Formula; Theory; Remark; Bond dissociation energy at 0 K [eV]
dissociation of gaseous BiS into Bi and S atoms; B2GP-PLYP-D3(BJ)//ωB97X-D3(BJ); not checked against measurements; 3.26
dissociation of SnCl₂I into SnClI and Cl in the gas phase; r2SCAN-D4//ωB97X-D3(BJ); not checked against measurements; 2.16
gas-phase dissociation ZnEtCl → ZnCl + C2H5; PBE0-D3(BJ)//ωB97X-D3(BJ); not checked against measurements; 2.82
gas-phase dissociation Hf(EtCp)(NMe2)3 → Hf(EtCp)(NMe2)2 + NMe2; PBE0-D3(BJ)//ωB97X-D3(BJ); not checked against measurements; 3.70